HSE06 run on (010)-oriented MgPd6Zn5 surface in #65, 18.4 Å thick layer (remark: doubtful: it includes the strain energy of another functional's geometry) finished: E_surf = 1.37 J m⁻²
PBEsol run on (110)-oriented Y5CuIn4 surface in #123, 9.9 Å thick layer finished: E_surf = 1.02 J m⁻²
HSE06 run on (100)-oriented Ag2InGaTe4 surface in #121, 9.4 Å thick layer finished: E_surf = 0.45 J m⁻²
MS1 run on InSn3 in P-6m2, (11-20) surface, 9.9 Å film (remark: doubtful: it includes the strain energy of another functional's geometry) finished: E_surf = 0.42 J m⁻²
LDA run on TlNO2 in P3121, (10-10) surface, 11.1 Å film (remark: doubtful: it includes the strain energy of another functional's geometry) finished: E_surf = 0.23 J m⁻²
TM run on (100)-oriented Rb2TlBr3 surface in #71, 9.5 Å thick layer (remark: doubtful: it includes the strain energy of another functional's geometry) finished: E_surf = 0.22 J m⁻²
r2SCAN run on (110)-oriented La2AgAs surface in #63, 8.0 Å thick layer finished: E_surf = 0.87 J m⁻²
PBEsol run on Rb2UO4 (rubidium uranate) in #139, (100) surface plane, 8.7 Å thick layer finished: E_surf = 0.56 J m⁻²